Computed values

## La2FeZnC (P4/mmm)
HSE06 results
mean density of states in a window of roughly ±0.4 eV centred on EF: 0.440 states/eV per atom
VRH shear modulus G: 48.31 GPa
Hill Young's modulus EH: 123.4 GPa
elastic stiffness coefficient c11: 190.8 GPa
elastic stiffness coefficient c12: 26.90 GPa
elastic stiffness coefficient c13: 29.01 GPa